First-principles data

[r²SCAN+rVV10] a-SiO2 (4.1 OH/nm²), band of the skeletal bend at CH bonded to two C and Hf (mixed with the skeletal bend at Hf bonded to five C, two N and O; bend of CH bonded to two C and Hf; the higher in wavenumber of 2 such; 2 modes per cell) at the reacting site before the step O-H* + O-Hf(C5H5)(NMe2)2* → (O)2Hf(C5H5)(NMe2)* + HNMe2 (earlier: HfCp(NMe2)3 binds at O-H and loses NMe2 as HNMe2), slab model with a cell area of 1.5 nm² (remark: one small patch, and a learned potential made the glass): relative contribution of the named vibration to the band = 55 %
[r²SCAN+rVV10] bare silicon (001) surface with a 2×1 reconstruction, band of the twist of SiH2 bonded to C and Ge (mixed with the rock of CH3 bonded to Si; one mode per cell) at the reacting site after the step SiH3CH3(g) → SiH2CH3* + H* (at neighbouring atoms of two dimers in one row (bare Ge and bare Ge)), slab model with a cell area of 2.4 nm² (remark: the product may have lower forms): relative contribution of the named vibration to the band = 75 %
[r²SCAN+rVV10] clean monoclinic HfO2(-111) surface, band of the rock of CH3 bonded to N (the 2nd highest in wavenumber of 3 such; 3 modes per cell) at the reacting site after the step SiMe3(NMe2) → SiMe3* + NMe2*, slab model with a cell area of 1.3 nm² (remark: the product may have lower forms): relative contribution of the named vibration to the band = 71 %
[r²SCAN+rVV10] hydroxylated α-Al2O3(0001) slab bearing 15.3 bridging OH per square nanometer of surface, band of the bend of OH bonded to two Al (the 4th highest in wavenumber of 4 such; 4 modes per cell) at the reacting site before the step O-H* + O-MoF5* → (O)2MoF4* + HF (earlier: MoF6 binds at O-H and loses F as HF), slab model with a cell area of 1.4 nm² (remark: less sure, as it couples to atoms that were held): relative contribution of the named vibration to the band = 64 %